First-principles data

Q: What does r²SCAN on HSE06 geometries give for B on N's site in BN (space group F-43m) (charge +1, spin 1/2, about Cs symmetry, nucleus: B with 3 N at 1.52 to 1.54 Å and 1 B at 1.73 Å, 1.73 Å from the atom with the most spin) (remark: the ground state is unsure; in a test radical the isotropic part was over 25% off the all-electron value)?
A: The isotropic ¹¹B hyperfine coupling a is 68.6 MHz and the axial ¹¹B hyperfine coupling b (A∥ = a + 2b) is 23.0 MHz.

Q: What does PBEsol on HSE06 geometries give for the B_Si–P_Si pair in sinoite (disilicon dinitride oxide) (charge +1, spin 1/2, about C1 symmetry, nucleus: B with 1 O at 1.43 Å and 3 N at 1.54 to 1.66 Å, part of the defect, 1.66 Å from the atom with the most spin) (remark: not fully relaxed)?
A: The isotropic ¹¹B hyperfine coupling a is -11.4 MHz, the axial ¹¹B hyperfine coupling b (A∥ = a + 2b) is 1.22 MHz, the quadrupole coupling eQVzz/h of ¹¹B is -0.81 MHz and the net spin on the atom (in its Voronoi cell) is -0.008 electrons.

Q: What does hybrid DFT (HSE06) give for B on Mg's site next to B on Mg's site in MgO (space group Fm-3m) (charge -1, spin 1/2, about C2v symmetry, nucleus: B with 2 O at 1.44 to 1.50 Å, 1 B at 1.55 Å and 1 Mg at 2.39 Å, part of the defect and with the most spin, mean of 2 alike) (remark: in a test radical the isotropic part was over 25% off the all-electron value)?
A: The isotropic ¹¹B hyperfine coupling a is 0.37 MHz and the axial ¹¹B hyperfine coupling b (A∥ = a + 2b) is 26.9 MHz.